Rh (space group P-62m, no. 189) by DFT-r2SCAN (remark: with most of the surface rearranged) => weighted surface energy γ̄ (Wulff shape) 2.12 J m-2, dominant facet family's share of the equilibrium crystal shape (ECS) area 32 %, equilibrium crystal shape (ECS) flatness 1.56, elongation of the equilibrium crystal shape 1, formation energy of a 5-nanometer particle 0.322 eV per atom
Ti4BN2 (space group Cmcm, no. 63) by r2SCAN+rVV10 => elongation of the equilibrium crystal shape 1.07, equilibrium crystal shape (ECS) flatness 1.04, dominant facet family's share of the equilibrium crystal shape (ECS) area 49 %, weighted surface energy γ̄ (Wulff shape) 2.60 J m-2, formation energy of a 5-nanometer particle -1.248 eV per atom, sphericity (Wulff construction) 0.90
RbKCuVTe4 (021) (space group P2/c, no. 13) by r2SCAN+rVV10 => surface energy σ 0.25 J m-2
ordered CaTe0.5Se0.5 (space group P63/mmc, no. 194) by r2SCAN+rVV10 => calculated Eg (direct) 2.77 eV
Ga5As3Te3 (space group P31m, no. 157) by DFT-r2SCAN => volume per atom 26.6 A^3/atom
Mo2SiSe4S2 (space group P21/c) by DFT-r2SCAN => shear modulus G 14 GPa, modulus of elasticity 35 GPa
ordered Mg0.75Zn0.25O (space group Pm-3m, no. 221) by G0W0 from r2SCAN => offset of the lowest direct bandgap above the fundamental bandgap in one-shot GW before excitonic corrections 1.28 eV
KNi34Zn23GaGe5 (space group Cmmm, no. 65) by DFT-r2SCAN => calculated E_gap 0.00 eV